DFT results

Formula  Symmetry  Case  Functional  Remark  γ_surf [J/m^2]
ordered Cd₀.₅Zn₀.₅Te (01-18) surface  R3m, rhombohedral  -  r2SCAN+rVV10  -  0.4
CsLa2SbS2  P-3m1  (0001) surface  r2SCAN+rVV10  -  0.5
MoTaTi (103) surface  I4mm, tetragonal  -  r2SCAN  -  2.4
BeGa2SiN4  I-42m  (101) surface  r2SCAN  -  2.7
BeMn₁₅Ca₇BaP₁₆ (10-11) surface  P3m1, trigonal  -  r2SCAN  -  0.7
HfLaSbO₆ (11-22) surface  P312, trigonal  -  r2SCAN  -  1.1
Ca₂Sr₂Ba₂RbH₅S₄ (114) surface  I4/mmm, tetragonal  -  r2SCAN  -  0.4
IrVZr (101) surface  Amm2, orthorhombic  -  r2SCAN  -  2.6
A15 V₃Sb (221) surface  Pm-3n, cubic  -  PBEsol  -  2.5
Hf₄YN₆ (130) surface  Cmcm, orthorhombic  -  r2SCAN  -  1.7
AlAu₈Ag₂ (31-1) surface  C2/m, monoclinic  -  RPBE  perhaps lowered by a distortion  0.6
Hf2Ta4Rh5Ir2Sb7  P1  (100) surface  r2SCAN  may be polar  1.7
Mo3Ga3Ge2As  C2  (110) surface  r2SCAN+rVV10  -  1.9
Sn5O6  C2/c  (311) surface  r2SCAN  -  0.5
GeMoO₄ (001) surface  P2₁2₁2, orthorhombic  -  r2SCAN+U  -  1.2
YMgWO5  Pbam  (100) surface  r2SCAN  -  0.9
CuYSe₂ (100) surface  Pnma, orthorhombic  -  r2SCAN  -  0.5
AgLi₂As (101) surface  Cmcm, orthorhombic  -  r2SCAN+rVV10  -  0.7
NiTaB₂ (111) surface  Cmcm, orthorhombic  spin polarisation off  PBEsol  -  3.1
NaSr(BF4)(SO4)  Pmmn  (110) surface  r2SCAN  -  0.3
GaBeAsTe (01-18) surface  R3m, rhombohedral  -  r2SCAN  -  0.6
InCaN (10-11) surface  P6₃mc, hexagonal  -  r2SCAN  may be polar  1.0
Ca2MgMoO6  P-1  (01-1) surface  r2SCAN  -  0.8
Cu2Hg2CdBe3Al2Te10  C2  (150) surface  r2SCAN+rVV10  -  0.5